Within r²SCAN+D4, C₂H₇N₃O₂ [P1̄] (remark: doubtful) is found to have a hole mass (harmonic mean over directions) of 3.511 m_e.